formula; symmetry; system; functional; result
YMo2Al4; I4/mmm; -; DFT-r2SCAN; "crystallographic density Dx 5.36 g cm⁻³; formation energy ΔEcp relative to the most competing phases 9 meV/atom; E_coh 4.67 eV atom⁻¹; DOS at EF 0.45 per eV per atom"
Ti2V2C3; C2/m; -; DFT-r2SCAN; "ratio of the second-largest to the largest principal plasma energy 0.82; fraction of incident solar radiation absorbed by a flat surface 47 %; T_vis (daylight, 10 nm thick film) 27 %; −Re(ε)/Im(ε) at a wavelength of 633 nm 0.00; reflectance at 633 nm 51 %; 633 nm reflectivity contrast between light polarizations 2 points"
Cd2ZnO3; Imm2; -; r²SCAN with spin-orbit coupling; "r²SCAN spin-splitting energy ΔE at the CBM 0.000 meV; r2SCAN k-linear spin-splitting coefficient at the CBM 0.10 eV Å; relative weight of the Rashba component in the r2SCAN conduction-band-edge spin texture 87 %; uniaxial spin fraction at the CB edge (r2SCAN) 83 %; overall single-axis fraction of the CBM spin texture (r2SCAN) 83 %; ΔE_valley (VBM, r2SCAN) 0.000 meV"
ScVNi2Sn2; R3m; -; DFT-r2SCAN; "crystallographic density Dx 7.11 g cm⁻³; formation energy ΔEcp relative to the most competing phases -11 meV/atom; E_coh 4.54 eV atom⁻¹"
Sr2BeO3; Cmce; -; DFT-r2SCAN; formation energy per atom -2.97 eV atom⁻¹
AuCrTe2; R3m; -; DFT-r2SCAN; V/N 26.1 Å3/atom
Cs2Li2SiO4; P-1; -; r²SCAN, quasi-harmonic to first order; "mean linear thermal expansion coefficient at 300 K from r2SCAN 18.7 ×10⁻⁶ K⁻¹; mode-averaged Grüneisen parameter at 300 K calculated with the r²SCAN functional 1.11; r2SCAN thermal pressure coefficient at 300 K 2.16 MPa/K"
Ti2Si; I4/mcm; (001) surface; DFT-PBEsol; electron work function 4.48 eV